DFT results

CeLuPaO₆ (Imm2) was studied in r2SCAN+U, where its average volume per atom equals 13 Å³ per atom. LiHgZr2Te4 (P-3m1) was studied in r2SCAN, where its modulus of rigidity equals 12 GPa and its elastic modulus equals 31 GPa. HfTa₃VC₅ (Cm) was studied in r2SCAN, where its largest site-resolved magnetic moment equals 1.08 Bohr magnetons, its net magnetization equals 0.00 T, its modulus of the electron spin polarization P(EF) equals 0.0 % and its energy change from FM to the most stable non-FM ordering equals -34 meV per magnetic atom. K₂CrMoO₂F₄ (C2/m) was studied in PBE, where its average volume per atom equals 15 Å³ per atom.